First-principles data

Formula & Symmetry & Case & Functional & Remark & Result \\
\hline
SnPt2S6 & P-3m1 & - & PBE & doubtful: the gap is so narrow that the bands may be inverted & electron effective mass 0.59 m_e \\
Lu2Ge2O5 & P-3m1 & - & PBE & - & directionally averaged hole effective mass (harmonic mean) 1.694 m_e \\
orthorhombic Ta3CN2 & Imm2 & ordered Imm2 structure with 33% unlike-atom pairs & PBEsol & - & formation energy per atom -1.02 eV atom⁻¹ \\
orthorhombic Cd2Hg2SeSTe2 & Pmm2 & biaxially strained by -2.25% in the (010) plane & PBEsol & - & mean atomic volume 29.7 Å^3/atom \\
orthorhombic Re3Ir5 & Pmm2 & - & revPBE & - & DOS within ~0.2 eV of EF 0.710 states/eV per atom \\
monoclinic Ga2Sb2SeTe5 & Pm & - & PBE+D3(BJ) & - & mean Ga-site bond distance (CN = 6) 2.841 angstrom \\
trigonal NbW3S7Se & P3m1 & +1.6% axial strain in the [11-20] direction & r2SCAN+D3(BJ) & - & ⟨ε⊥⟩ -0.313 % \\
NaCr6Ag2O12 & P-3 & - & PBE+U & - & magnetic moment 0.71 μ_B/atom \\